Within GGA-PBE, Ni on the Ti site in Sr2ZrTiO6 (No. 87) (1/4 substitution) is found to have an energy of substitution of 7.92 eV.
P substituting for Si (next to 2 Ge and 2 Si) in SiGe (I-4m2) (1 in 15) was studied in PET-OMat-S (machine-learned potential), where its energy of substitution equals 0.15 eV.
Within GGA-PBE, Ge on the Ga site in Al3GaSb2As2 (No. 42) (1/4 substitution) is found to have an energy of substitution of 1.01 eV.
Within GGA-PBEsol, Ga on the Si site (next to 4 Co, 2 Ni and 2 Si) in CoNiSi2 (No. 26) (1/16 substitution) is found to have an energy of substitution of 0.81 eV.
Al on the Ga site in InGaAs2 (No. 156) (-1.5% biaxial strain in the (0001) plane, 1/9 doping) was studied in GGA-PBE (remark: doubtful), where its energy of substitution equals -0.28 eV.
Br on the Cl site in Sn2SbCl (No. 166) (1/7 substitution) was studied in GGA-PBE, where its energy of substitution equals 0.18 eV.
As on the Ge site (site 2 of 2) in CGe2Si5 (No. 160) (1/8 substitution) was studied in WC (remark: doubtful: it includes the strain energy of another functional's geometry), where its energy of substitution equals 0.07 eV.
Within MACE-MPA-0 (machine-learned potential), Li on the Mg site in CaMg2S3O12 (No. 176) (1/4 substitution) is found to have an energy of substitution of 2.44 eV.